{"compound": "GdSbSiO₆", "space_group": "P312", "system": "temperature: 300", "method": "r2SCAN", "fractional four-phonon contribution to the inverse lifetime of heat-carrying phonons at room temperature from Boltzmann transport theory at the r2SCAN level [%]": 3.6, "MFP below which phonons contribute 50% of κ_lat at room temperature (r²SCAN, BTE) [nm]": 39.3}